Calculated properties

Compound	Space group	System	Functional	Remark	Formation energy [eV]
Ti$_{10}$Si$_{7}$	P-31m, #162	Si$_\text{i}^{0}$, 34-atom supercell, Si-rich conditions	r2SCAN+D3(BJ)-ATM	-	-0.4
In$_{5}$GaP$_{4}$Sb$_{2}$	P3m1, #156	v$_\text{In}^{0}$ (site 3 of 5), 36-atom host supercell, chemical potentials taken from the elemental phases	r2SCAN+D3(BJ)	-	1.5
NbV$_{5}$Mo$_{2}$	I4/mmm, #139	Nb$_\text{V}^{0}$ (next to 8 V), 32-atom host supercell, chemical potentials taken from the elemental phases	r2SCAN	-	0.1
BaPtAl$_{6}$	P4/mmm, #123	Pt$_\text{Al}^{0}$ (5-fold site), 32-atom host supercell, chemical potentials taken from the elemental phases	r2SCAN	-	-2.0
MgY$_{4}$Ga$_{3}$	P4/mmm, #123	Y$_\text{Ga}^{0}$ (site 1 of 3), 32-atom host supercell, chemical potentials taken from the elemental phases	HSE06	doubtful: it includes the strain energy of another functional's geometry	2.6
Bi$_{5}$S$_{8}$	F-43m, #216	Bi$_\text{i}^{0}$, 26-atom supercell, Bi-rich conditions	r2SCAN	-	-1.8
K$_{2}$VBr$_{6}$	Fm-3m, #225	Va$_\text{K}^{0}$, 36-atom host supercell, chemical potentials taken from the elemental phases	LDA	doubtful: it includes the strain energy of another functional's geometry	3.9
RaPdO2	Cmcm	neutral O vacancy, 32-atom cell, from the pure elements	LDA	doubtful: it includes the strain energy of another functional's geometry	3.2
Cs2BaSn2Te4	C2/m	neutral Sn-on-Te antisite (7-fold site), 27-atom cell, from the pure elements	r2SCAN	-	2.8
GeSeTe	C2, #5	v$_\text{Ge}^{0}$, 36-atom host supercell, chemical potentials taken from the elemental phases	HSE06	doubtful: it includes the strain energy of another functional's geometry	1.8
TeAs$_{2}$	P-3m1, #164	v$_\text{Te}^{0}$ (6-fold site), 63-atom supercell, Te-rich conditions	SevenNet-l3i5 (machine-learned potential)	doubtful: it includes the strain energy of another functional's geometry	0.5
La$_{2}$CoPtO$_{6}$	P2$_{1}$/c, #14	v$_\text{La}^{0}$, 40-atom host supercell, chemical potentials taken from the elemental phases	HSE06	doubtful: it includes the strain energy of another functional's geometry	11.2
GeBrAt	P3m1	neutral Ge vacancy, 27-atom cell, from the pure elements	r2SCAN	doubtful: it includes the strain energy of another functional's geometry	1.2
Ti$_{10}$VSb$_{5}$	C2, #5	Va$_\text{Sb}^{0}$ (next to 10 Ti), 32-atom host supercell, chemical potentials taken from the elemental phases	PBEsol	-	3.9
Sc$_{3}$SnN$_{2}$	P6$_{3}$/mmc, #194	Sc$_\text{Sn}^{0}$, 36-atom host supercell, chemical potentials taken from the elemental phases	r2SCAN	-	1.8
BaBAsO$_{5}$	P3$_{1}$21, #152	v$_\text{O}^{0}$ (next to 1 As), 24-atom host supercell, chemical potentials taken from the elemental phases	revTPSS	doubtful: it includes the strain energy of another functional's geometry	1.8
ZrFe$_{3}$Ge$_{2}$	P6$_{3}$/mmc, #194	v$_\text{Fe}^{0}$ (14-fold site), 36-atom host supercell, chemical potentials taken from the elemental phases	PBEsol	-	1.7
La$_{5}$Pb$_{3}$S	P6$_{3}$/mcm, #193	v$_\text{S}^{0}$, 36-atom host supercell, chemical potentials taken from the elemental phases	PBEsol	-	4.7
La$_{2}$Au$_{3}$ZnGa$_{4}$	P-4m2, #115	H$_\text{i}^{0}$, 30-atom host supercell, chemical potentials taken from the elemental phases	HSE06	doubtful: it includes the strain energy of another functional's geometry	0.0
RuRh$_{4}$	C2/m, #12	O$_\text{i}^{0}$, 30-atom supercell, Rh-rich conditions	N12	doubtful: it includes the strain energy of another functional's geometry	1.2
MgTi$_{2}$Pt$_{2}$	P4/mbm, #127	Mg$_\text{Ti}^{0}$, 30-atom host supercell, chemical potentials taken from the elemental phases	r2SCAN+SOC	doubtful: it includes the strain energy of another functional's geometry	0.6
YSc7N8	Fm-3m	neutral Y-on-Sc antisite (site 2 of 2), 32-atom cell, from the pure elements	HSE06	-	1.4
Sc$_{10}$Ga$_{3}$Bi$_{3}$	P-62m, #189	Sc$_\text{Bi}^{0}$, 32-atom host supercell, chemical potentials taken from the elemental phases	r2SCAN+SOC	doubtful: it includes the strain energy of another functional's geometry	3.1
In$_{5}$AlAs$_{6}$	P3m1, #156	v$_\text{In}^{0}$ (site 4 of 5), 36-atom host supercell, chemical potentials taken from the elemental phases	MACE-MPA-0 (machine-learned potential)	-	2.3
L21 ScCu$_{2}$Al	-	Al$_\text{Cu}^{0}$, 32-atom host supercell, chemical potentials taken from the elemental phases	vdW-DF-cx	doubtful: it includes the strain energy of another functional's geometry	0.2
TiHfTaSe$_{6}$	P3m1, #156	H$_\text{i}^{0}$, 36-atom host supercell, chemical potentials taken from the elemental phases	r2SCAN-L	doubtful: it includes the strain energy of another functional's geometry	0.8
TiSnPt2Se8	P3m1	neutral Ti-on-Pt antisite (site 1 of 2), 36-atom cell, from the pure elements	r2SCAN+D3(BJ)	-	-1.8
GaB4P5	R3m	neutral H interstitial, 30-atom cell, from the pure elements	r2SCAN-L	doubtful: it includes the strain energy of another functional's geometry	1.9
TlSe-type KInS$_{2}$	-	H$_\text{i}^{0}$, 32-atom host supercell, chemical potentials taken from the elemental phases	LDA	doubtful: it includes the strain energy of another functional's geometry	1.6
W$_{2}$Mo$_{2}$S$_{5}$Te$_{3}$	Pm, #6	v$_\text{Te}^{0}$ (site 2 of 3), 24-atom host supercell, chemical potentials taken from the elemental phases	LDA	doubtful: it includes the strain energy of another functional's geometry	2.8
HfZrTa2Ge2	I4mm	neutral Zr-on-Ta antisite, 30-atom cell, from the pure elements	PBEsol	-	0.1
SnSi$_{2}$Ge$_{3}$	Pmm2, #25	Ge$_\text{Sn}^{0}$ (site 1 of 2), 24-atom host supercell, chemical potentials taken from the elemental phases	LDA	doubtful: it includes the strain energy of another functional's geometry	-0.2